First-principles data

Cr4AuGeC2 (space group P-6m2, no. 187), (11-20) surface, 5.8 Å film
functional: HSE06
magnetic moment per atom: 1.27 μB per atom